Calculated properties

TASK predicts that a substitutional Ir impurity at the Ru site (site 2 of 3) in triclinic Ca2Ru3O8 (calcium ruthenium oxide) [P1] (1 out of 6) has a net magnetic moment of the simulation cell (spin only) of 7 Bohr magnetons and a largest atomic spin magnetic moment of 1.693 Bohr magnetons. WC gives a substitutional As impurity at the Si site in wadsleyite (magnesium orthosilicate) (1 out of 4) a net magnetic moment of the simulation cell (spin only) of 0.999 Bohr magnetons and a largest atomic spin magnetic moment of 0.291 Bohr magnetons. vdW-DF-C09 gives a substitutional N impurity at the O site (site 1 of 3) in tetragonal silica (SiO2) [I41/amd] (N doping level: 3.12%) a net magnetic moment of the simulation cell (spin only) of 1 Bohr magnetons and a largest atomic spin magnetic moment of 0.696 Bohr magnetons. PBEsol gives a substitutional C impurity at the N site (next to 1 Al and 2 Si) in monoclinic Al1 N3 Si1 Sr1 [P21] (1 out of 24) a net magnetic moment of the simulation cell (spin only) of 1 Bohr magnetons and a largest atomic spin magnetic moment of 0.347 Bohr magnetons. r²SCAN gives a neutral O vacancy (site 2 of 3) in orthorhombic ferrous sulfate (FeSO4) [Pmn21] (24-atom host supercell) (remark: not the ground state) a net magnetic moment of the simulation cell (spin only) of 16 Bohr magnetons and a largest atomic spin magnetic moment of 3.584 Bohr magnetons. TM predicts that a substitutional Mn impurity at the Sc site (site 2 of 2) in rhombohedral Sc2PbHfO6 (scandium lead hafnium oxide) [R3] (1 out of 8) (remark: doubtful: the run may have ended in a false, metastable or unconverged electronic or spin state) has a net magnetic moment of the simulation cell (spin only) of 2 Bohr magnetons and a largest atomic spin magnetic moment of 1.865 Bohr magnetons. TASK gives V substituting for Cr in K2Cr2O7 [C2/c] (1 in 8) a net magnetic moment of the simulation cell (spin only) of 1 Bohr magnetons and a largest atomic spin magnetic moment of 0.758 Bohr magnetons. r²SCAN+D3(BJ) predicts that Li substituting for Sn in 2H-SnS2 [P-3m1] (1 in 9) (remark: doubtful: the moment doesn't fit the electron count, so bands are partly filled on this k-mesh) has a net magnetic moment of the simulation cell (spin only) of 1.551 Bohr magnetons and a largest atomic spin magnetic moment of 0.207 Bohr magnetons. vdW-DF2 gives In substituting for Sn in Ba3HfSn2O9 [P-3m1] (1 in 6) (remark: doubtful) a net magnetic moment of the simulation cell (spin only) of 0.975 Bohr magnetons. HSE06 gives Mn substituting for Nb (site 2 of 2) in NbS3-I [P-1] (1 in 8) a net magnetic moment of the simulation cell (spin only) of 4 Bohr magnetons and a largest atomic spin magnetic moment of 3.899 Bohr magnetons. HSEsol predicts that a neutral Ga vacancy (next to 1 In, 2 Se and 1 Te) in a sheet of Ga1 In2 Se2 Te1 (36-atom host supercell) (remark: doubtful) has a net magnetic moment of the simulation cell (spin only) of 1 Bohr magnetons. r²SCAN gives Co substituting for Sn in rock-salt SnSe [Fm-3m] (12.5% Co) (remark: doubtful: the cell isn't fully relaxed) a net magnetic moment of the simulation cell (spin only) of 2.969 Bohr magnetons and a largest atomic spin magnetic moment of 2.410 Bohr magnetons. r²SCAN+D3(BJ)-ATM predicts that a substitutional Ge impurity at the P site in tetragonal Al4 As3 P1 [P-4m2] (1 out of 4) (remark: doubtful) has a net magnetic moment of the simulation cell (spin only) of 0.333 Bohr magnetons and a largest atomic spin magnetic moment of 0.083 Bohr magnetons. r²SCAN predicts that a substitutional Zr impurity at the Ag site (site 1 of 2) in orthorhombic silver thiophosphate (Ag3PS4) [Pmn21] (1 out of 12) has a net magnetic moment of the simulation cell (spin only) of 1 Bohr magnetons and a largest atomic spin magnetic moment of 0.247 Bohr magnetons. rVV10 gives a neutral Te vacancy (next to 3 Mo) in orthorhombic Mo3 S2 Te6 W1 [Imm2] (24-atom host supercell) (remark: doubtful: the cell isn't fully relaxed) a net magnetic moment of the simulation cell (spin only) of 1.007 Bohr magnetons and a largest atomic spin magnetic moment of 0.305 Bohr magnetons. r²SCAN gives a substitutional Ti impurity at the Fe site in monoclinic ferric arsenate [P21/c] (1 out of 8) (remark: not the ground state) a net magnetic moment of the simulation cell (spin only) of 34 Bohr magnetons and a largest atomic spin magnetic moment of 3.953 Bohr magnetons.